[PbF(OH)(H2O)2] species in an aqueous medium, seesaw geometry, singlet state by ωB97M-V/SMD//B3LYP-D4 with no outer waters -> Pb–F Wiberg BO 0.42, Wiberg index W_Pb–OH 0.56, Pb–O(H2O) WBI 0.17